Calculated properties

MnIr5 (10-1) surface in P2/m, monoclinic, terminated by a half-occupied layer of Mn over Ir by r²SCAN => outer atoms move out from slab middle (Mn) -0.12 Å
YAgSn2Se4 (10-1) surface in P2/m, monoclinic, terminated by a half-occupied layer of AgSnSe2 over YSnSe2 by r2SCAN+rVV10 => outer atoms move out from slab middle (Se) -0.05 Å, outer atoms move out from slab middle (Ag) -0.53 Å, outer atoms move out from slab middle (Sn) -0.22 Å
LiBaSb (10-12) surface in P63/mmc, hexagonal, terminated by LiSb over 2 Ba by r2SCAN+rVV10 => outer atoms move out from slab middle (Li) 0.01 Å, outer atoms move out from slab middle (Sb) -0.27 Å
mawbyite (PbFe2(AsO4)2(OH)2), (001) surface plane, terminated by a half-occupied layer of PbO2 over As by r2SCAN+U => outer atoms move out from slab middle (Pb) -0.27 Å
CaPt2Al2 (001) surface in I4/mmm, tetragonal, terminated by a half-occupied layer of Ca over Pt by r²SCAN => outer atoms move out from slab middle (Ca) -0.26 Å
mullite-type Bi2Al4O9 (100) surface, terminated by Bi over AlO2 by r²SCAN => outer atoms move out from slab middle (Bi) -0.07 Å
BaAg2In5 in Immm, (011) surface, ending in half a plane of Ba over In by r²SCAN => outer atoms move out from slab middle (Ba) -0.31 Å
L12 MnNi3 (111) surface in Pm-3m, cubic, terminated by MnNi3 over MnNi3 by r²SCAN => outer atoms move out from slab middle (Mn) 0.07 Å, outer atoms move out from slab middle (Ni) -0.06 Å